Computed values

Compound, Space group, Case, Functional, Remark, Result
SrCaN(110), P2/m, 9.5 Å thick layer, r²SCAN, -, specific surface energy 0.61 J m⁻²
Pd2PtCo3O6, C2/m, -, LDA+U, -, DOS within ~0.4 eV of E_F 0.176 states/eV per atom
Co3Cu2, C2/m, -, PBEsol, -, average volume per atom 10.8 Å^3/atom
Si6CGe5, P3m1, "neutral point defect V(Ge) (site 4 of 5), supercell size: 36 atoms", PBE, -, DOS within ~0.4 eV of E_F 0.228 states/eV per atom
CoNiAlAs, Pmc21, -, MACE-MPA-0 (machine-learned potential), without LO-TO splitting, highest Γ-point phonon frequency 334 cm-1
Li, -, "(0001)-oriented film, film thickness ~10 Å", LDA, -, WF 3.45 eV
AlGaP2(11-20), P3m1, 7.8 Å thick layer, PBE, -, E_vac − E_VBM 5.70 eV
Co3B(001), Pnma, 10.9 Å thick layer, PBEsol, -, net spin moment 0.87 Bohr magnetons per atom
B27-TiB, -, "point defect P(B), substituted fraction x = 1/16", PBE, -, substitution energy -0.60 eV
Bi3SbSeSTe4, -, atomically thin sheet, PBE, doubtful, electron affinity (EA) 4.48 eV
GaAl3N4, Pm, -, PBEsol, -, ⟨ε_∞⟩ 4.837; direction-averaged n(0) 2.199
MnFeTi2O6, R3, "vanadium dopant on a Ti site (site 2 of 2), substituted fraction x = 1/8", PBEsol, not the ground state; doubtful, lattice parameter a 5.050 Å; c-axis length 13.88 Å; average distance from the dopant site to its 6 nearest neighbors 1.955 Å; ΔV_atom/V_atom -0.686 %